{"compound": "amorphous SiO2 with a surface OH density of 4.1 nm⁻²", "system": "band of the bend of OH bonded to Si (mixed with the motion of the slab's own bonds; the 3rd highest in wavenumber of 3 such; one mode per cell) at the reacting site before the step O-H* + O-Hf(OH)3* → (O)2Hf(OH)2* + H2O (earlier: HfCl4 binds at O-H and loses Cl as HCl, then H2O replaces the grafted group's Cl with OH, releasing HCl (three times)), computational cell 1.5 nm² in area", "method": "r2SCAN+rVV10", "remark": "not checked against measurements; one small patch, and a learned potential made the glass", "infrared intensity (per cell, field normal to the surface) [km/mol]": 54}